{"formula": "SrGeF6", "sg": "R-3m", "xc": "BEEF-vdW", "direction-averaged hole mass mh (harmonic mean) [m₀]": 2.986}
{"formula": "Ir5Rh4", "sg": "I4/mmm, No. 139", "case": "(001) facet, 5.7 Å thick film", "xc": "OFR2", "work function [eV]": 5.12}
{"formula": "Ba3LaO8RuZn", "sg": "Amm2, No. 38", "xc": "HSE06 hybrid DFT", "ρ_calc [g/cm^3]": 6.604, "average nearest-neighbor distance [Å]": 2.149, "cell parameter a [Å]": 5.624, "b lattice parameter [Å]": 5.649, "lattice parameter c [Å]": 13.38, "mean Ba NN distance [Å]": 2.688}
{"formula": "Sr2AlGeAs", "sg": "P21/m", "xc": "r2SCAN meta-GGA", "direction-averaged hole mass mh (harmonic mean) [m₀]": 0.209}